PBEsol on HSE06 geometries run on cubic yttrium oxide (space group Ia-3, no. 206), Ca substituting for Y complexed with H at an interstitial site (Ca_Y–Hᵢ), charge -1, spin 1/2, on the Y site with 6 O at a mean 2.28 Å, about C1 symmetry, nucleus: Ca with 6 O at 2.36 to 2.38 Å, part of the defect, 4.15 Å from the atom with the most spin (remark: this charge is never the stable one) finished: C_Q(⁴³Ca) = -3.56 MHz, site spin magnetisation (Voronoi-cell integration) = 0.005 electrons
PBEsol on HSE06 geometries run on beta-gallium oxide (space group C2/m, no. 12), Ca substituting for Ga complexed with Li substituting for Ga (Ca_Ga–Li_Ga), charge 0, spin 1/2, on the Ga site with 4 O at a mean 1.84 Å and the Ga site with 6 O at a mean 2.00 Å, about C1 symmetry, nucleus: Ca with 6 O at 2.15 to 2.44 Å, part of the defect, 2.43 Å from the atom with the most spin finished: C_Q(⁴³Ca) = -5.32 MHz, site spin magnetisation (Voronoi-cell integration) = 0.001 electrons